Computed values

| crystal | space group | case | method | remark | result |
|---|---|---|---|---|---|
| La₃Ni₃Zn (001) surface | Cmcm | top layer a half-occupied layer of LaNi, then La | r2SCAN | - | workfunction 2.88 eV |
| α-BiTaO₄ | - | Hᵢ | DD-RSH-CAM | - | (1+/1-) charge transition level above the VBM 4.29 eV; (1+/1-) charge transition level below the CBM 0.93 eV |
| CaCo2O4 | Pnma | Co on Ca's site, in the growth that favours it most | r2SCAN with HSE06 band edges | - | formation energy E_f of the defect with charge +1 for a Fermi level at the top of the valence band 0.96 eV |
| Cu₂HgSiTe₃Se | Cm | N_{Te}, at (0.13, 0.23, 0.76) on the 4b Wyckoff position | HSE06 | - | (0/1-) charge transition level above the VBM 0.02 eV; (0/1-) charge transition level below the CBM 0.68 eV |
| Sr₇Hf(BO₃)₆ | R-3 | Oᵢ | r2SCAN with HSE06 band edges | further charges may be stable | ZPL energy for electron capture by the -1 charge state 3.44 eV; Franck-Condon shift d_FC for capture of an electron by a center of charge -1 2.01 eV; free-to-bound emission peak (radiative electron capture, initial q = -1) 1.43 eV; spectral width of the emission at T = 300 K (e⁻ capture, initial q = -1) 0.94 eV |
| Ag₂InGaSe₄ (101) surface | I-4 | top layer Ag, then Se and Ag, from the bulk band edges | r2SCAN+rVV10 | - | electron affinity 4.89 eV |
| 4H-SiC | - | Zn_{C}, 2b site at fractional coordinates 1/3, 2/3, 0.44, optimal growth conditions for forming this defect | r2SCAN with HSE06 band edges | further charges may be stable | formation energy E_f of the defect with charge +4 for a Fermi level at the top of the valence band 3.15 eV; formation energy E_f of the defect with charge +3 for a Fermi level at the top of the valence band 3.41 eV; formation energy E_f of the defect with charge +2 for a Fermi level at the top of the valence band 4.04 eV; formation energy E_f of the defect with charge +1 for a Fermi level at the top of the valence band 5.05 eV; formation energy E_f of the defect with charge 0 for a Fermi level at the top of the valence band 6.78 eV; formation energy E_f of the defect with charge -1 for a Fermi level at the top of the valence band 9.16 eV |
| KSb₄F₁₃ (100) surface | I-4 | top layer F, then Sb, F, F, F, F and F | r2SCAN | - | offset of the empty surface band minimum below the bulk CBM 0.34 eV; half the trace of the surface stress tensor (tensile positive) 0.1 N/m |
| TaVO₄ (100) surface | I4₁md | top layer O, then TaVO₂, from the bulk band edges | r2SCAN+U | - | electron affinity 4.89 eV |
| HfS₂ | R-3m | Liᵢ, at the chemical potential limit most favorable to the defect | r2SCAN+rVV10 with HSE06 band edges | Its formation energy is below zero at every Fermi level, so either the crystal takes up this defect in bulk, or a competing phase that would limit it isn't listed | defect formation energy at mid-gap -1.01 eV |
| InAlCl₄ (001) surface | Pnma | top layer Cl, then Cl and 2 Cl | r2SCAN+rVV10 | - | surface formation energy 0.15 J/m2 |
| Na₃BP₂ | P2₁/c | Vac_{Na}, atomic position 4e: 0.22, 0.03, 0.39 | r2SCAN with HSE06 band edges | further charges may be stable | spectral width of the emission at T = 300 K (e⁻ capture, initial q = 0) 0.36 eV |
| MgMoTeO₆ | P2₁2₁2 | N_{O}, Wyck. 4c, x/a = 0.23, y/b = 0.17, z/c = 0.21 | r2SCAN+rVV10 with HSE06 band edges | further charges may be stable | no. of unpaired electrons for defect charge +3 2; no. of unpaired electrons for defect charge +1 0.00; no. of unpaired electrons for defect charge 0 1; no. of unpaired electrons for defect charge -1 0.00 |
| PaNBr | R-3m | - | r2SCAN+rVV10 | - | computed VBM–CBM gap 0.46 eV |
| ScAsS₃ (001) surface | Pnma | top layer S, then As, from the bulk band edges | HSE06 | - | electron affinity 4.88 eV |
| Sr₃Fe₂RuO₉ | P-3m1 | - | r2SCAN+U | - | spontaneous magnetization 0.39 T; spin polarisation P(E_F) 100 % |
| BaIrSbO₆ (10-11) surface | P312 | top layer 2 O, then Ir, from the bulk band edges | HSE06 | - | electron affinity 5.03 eV |
| Na(H3PO4)(HSO4) | P21 | (10-1) surface, ending in NaHO over O, from the bulk band edges | HSE06 | - | ionisation energy 8.69 eV |
| BaPdAs (10-10) surface | P-6m2 | top layer Pd, then As and, on the other side, top layer Ba, then As | r2SCAN+rVV10 | - | average surface formation energy 1.12 J/m2; tensile surface stress averaged over both faces and all in-plane directions 0.3 N/m |
| monoclinic HfO₂ | - | S_{O}–Nᵢ pair | HSE06 | S_O–N_i(+3) can rearrange into a lower defect; S_O–N_i can rearrange into a lower defect; N_i can rearrange into a lower defect; a level of S_O–N_i may be missing | complex binding energy for S_{O}²⁺ + Nᵢ¹⁺ ⇌ (S_{O}–Nᵢ)³⁺ (positive if bound) 0.92 eV |
| CuGa₃As₂Te₂ | P-4m2 | Vac_{Cu}, at the chemical potential limit most favorable to the defect | r2SCAN+rVV10 with HSE06 band edges | - | defect formation energy at mid-gap -0.23 eV |
| L10 FePt | P4/mmm | - | r2SCAN | - | absolute value of the spin moment μ_S at the Fe site (SOC included) 3.28 Bohr magnetons; absolute value of the spin moment μ_S at the Pt site (SOC included) 0.39 Bohr magnetons; net spin moment with SOC 3.54 μB per formula unit |
| θ-Al₂O₃ | - | Mg_{Al}–Hᵢ pair | PBE0 | - | (1+/0) charge transition level above the VBM 0.55 eV; (0/2-) charge transition level above the VBM 5.37 eV |
| cryolite-type Na₃GaF₆ (10-1) surface | - | top layer F, then F | r2SCAN | - | surface formation energy 0.60 J/m2 |
| famatinite-type Cu₃AsSe₄ (110) surface | - | top layer Cu₂Se₂, then CuAsSe₂ | r2SCAN | - | workfunction 5.54 eV |
| CaSnO2S | P4mm | (100) surface, ending in half a plane of SnOS over CaO, from the bulk band edges | r2SCAN | - | ionisation energy 6.19 eV |
| NaCl-type CaTe (100) surface | - | top layer CaTe, then CaTe | r2SCAN+rVV10 | - | surface formation energy 0.46 J/m2 |
| Zr₅Sn₃O | P6₃/mcm | Vac_{Sn}⁰, Sn-rich growth conditions | r2SCAN | - | formation energy 3.36 eV |
| BaAu₂P₄ (013) surface | Fddd | top layer P, then P and BaAu₂, from the bulk band edges | r2SCAN | - | electron affinity 3.75 eV |
| MoIr₁₋ₓRhₓ (x = 0.767) | Pmma | randomly substituted solid solution | r2SCAN | - | ΔH_mix -2.6 meV per atom; alloy interaction parameter -0.029 eV per shared site; mass per unit volume 12.55 g/cm³; relative volume deviation from Vegard's law 0.0 % |
| m-ZrO₂ | - | Ta_{Zr}–Vac_{O} pair | HSE06 | - | (3+/2+) charge transition level above the VBM 3.41 eV; (3+/2+) charge transition level below the CBM 1.80 eV; (2+/1+) charge transition level above the VBM 3.61 eV; (2+/1+) charge transition level below the CBM 1.59 eV; (1+/0) charge transition level above the VBM 4.36 eV; (1+/0) charge transition level below the CBM 0.85 eV |
| MgSi₂B₁₂ | Pnma | In_{Si}, 4c site at fractional coordinates (0.08, 0.25, 0.87), growth optimized for forming this defect | r2SCAN with HSE06 band edges | further charges may be stable | formation energy E_f of the defect with charge 0 for a Fermi level at the top of the valence band 3.10 eV; formation energy E_f of the defect with charge -1 for a Fermi level at the top of the valence band 4.59 eV |